Calculated properties

[r²SCAN shifted to the HSE06 gap with spin–orbit coupling] CaYbCN2Cl2 (Cm): direct-transition absorption onset at α = 1 × 10⁴ cm⁻¹ = 2.79 eV, computed absorption onset energy minus bandgap = 0.03 eV, direct-transition absorption onset at α = 10 × 10⁴ cm⁻¹ = 2.89 eV, absorption coefficient at 589 nm from direct transitions = 0.00 per μm, photovoltaic efficiency limit of a 0.5 μm film from direct optical transitions = 7.2 %
[r²SCAN+U] Mn2K2O3 (P21/c): formation enthalpy = -1.76 eV/atom
[r2SCAN meta-GGA] BiAu2Er5 (I4/mcm): Im ε_inter at ħω = 0.5 eV = 49, Im ε_inter at ħω = 0.75 eV = 39, Im ε_inter at ħω = 1 eV = 38, Im ε_inter at ħω = 1.25 eV = 29, Im ε_inter at ħω = 1.5 eV = 20, Im ε_inter at ħω = 2 eV = 13
[r2SCAN meta-GGA] PtCo2FeN (P4/mmm): C11 = 427 GPa, C12 = 158 GPa, C13 = 137 GPa, C33 = 372 GPa, C44 = 91.8 GPa, C66 = 113 GPa
[r2SCAN meta-GGA] Pr2W2O9 (P21/c): density of states effective mass for electrons = 9.9 m_0, effective conduction band density of states (300 K) = 7.8e+20 per cm³, gap to the next-higher conduction band = 0.00 eV, hole eff. mass = 5.6 m_0, density of states effective mass of holes = 9.8 m_0, hole effective density of states (Nv) at 300 K = 7.7e+20 per cm³
[r²SCAN+rVV10] CrSbSe4 (C2/m): D(E_F) = 0.19 per eV per atom
[r2SCAN meta-GGA] Zn17Ga2 (R-3m): resistivity–mean free path product along the worst axis = 13.8 ×10⁻¹⁶ Ω m²
[r2SCAN meta-GGA] NiCaGe2Si (I4mm): Drude plasma frequency = 5.06 eV, RMS Fermi velocity = 7.21 ×10⁵ m/s, interconnect figure of merit ρλ = 14.9 ×10⁻¹⁶ Ω m², lowest plasma frequency ω_p = 4.48 eV, maximum plasma frequency = 5.32 eV, resistivity scaling figure of merit ρλ for the best axis = 14.0 ×10⁻¹⁶ Ω m²